{"formula": "amorphous HfO₂ at zero adsorbate coverage", "case": "reaction Hf(Me2amd)* + H(Me2amd)(g) → Hf(Me2amd)2* + H* (on O) (Me2amd = N,N'-dimethylacetamidinate) at a top Hf atom (originally bonded to 5 O), surface unit cell of 1.19 nm²", "xc": "HSE06-D3(BJ)//r2SCAN+rVV10", "remark": "not checked against measurements; a state may be metastable; one patch of a glass that a learned potential made", "ΔE of ligand uptake [eV]": -0.51}
{"formula": "unmodified α-Al₂O₃(0001) surface", "case": "reaction Al(acnac)2* + Hacnac(g) → Al(acnac)3* + H* (on O) (acnac = 4-iminopent-2-en-2-olate) at a top Al atom (originally bonded to 3 O), surface unit cell of 1.37 nm²", "xc": "HSE06-D3(BJ)//r2SCAN+rVV10", "remark": "not checked against measurements; a state may be metastable; crowded by its periodic images", "ΔE of ligand uptake [eV]": -1.63}